Computed values

We ran r²SCAN on r²SCAN+rVV10 geometries on the reaction Si-O + H2 → Si-H + H-O of one molecule with one Si-O bond in amorphous Al2SiO5 (mean over 3 typical bonds) (remark: barely checked against measurements; a learned potential made the glass; probably about 0.2 eV too low, to judge by coupled cluster on molecules; the search is unsure in glasses with a metal; at some sites the attacked bond doesn't fully break) and found that its transition-state energy relative to the gas-phase molecule and pristine glass is 2.81 eV and its activation energy relative to the molecule's lowest-energy state next to the bond is 2.65 eV.
When gaseous TiH3 (name: titanium trihydride) is calculated with binary-encounter-Bethe (BEB) theory on G0W0 levels//ωB97X-D3(BJ) (remark: not checked against measurements), the maximum total EI cross section is 5.64 Å² and the incident electron energy at maximum ionization cross section is 66 eV.
When an In atom (bonded to 5 O; 3.94 Å from the defect) at an O vacancy holding one H (charge -1; as H on metal; the missing O was bonded to 2 In, 1 Ga and 1 Zn; nearest metals Ga at 1.6 Å, In at 2.1 Å, In at 2.2 Å, Zn at 2.9 Å and Zn at 3.0 Å) in amorphous oxide with a metal composition of In:Ga:Zn = 3:2:1 is calculated with r2SCAN (remark: not checked against measurements; a learned potential made the glass; it may ionize in a larger cell; metals trap two of the electrons, and in HSE06 such forms are almost never as stable as charge +1; without the cell's charged background, about 0.2 eV higher per unit of positive charge; with the core hole its sign may differ), the In 1s BE shift (initial state only) vs. mean In BE of the defect-free film is 0.45 eV and the defect-induced initial-state shift in the In 1s binding energy of the same atom is 0.03 eV.
When an O atom (bonded to 1 In and 2 Ga; to 1 In, 1 Ga and 1 Zn without the defect; 2.08 Å from the defect) at an O vacancy (charge +2; the missing O was bonded to 1 In, 2 Ga and 1 Zn; nearest metals Ga at 2.1 Å, Ga at 2.3 Å, In at 2.7 Å, Ga at 3.0 Å and Zn at 3.0 Å) in amorphous oxide with a metal composition of In:Ga:Zn = 2:1:1 is calculated with r2SCAN (remark: not checked against measurements; a learned potential made the glass; includes a lasting rearrangement of the glass; without the cell's charged background, about 0.2 eV higher per unit of positive charge; with the core hole its sign may differ), the O 1s BE shift (initial state only) vs. mean O BE of the defect-free film is 0.38 eV and the defect-induced initial-state shift in the O 1s binding energy of the same atom is 0.24 eV.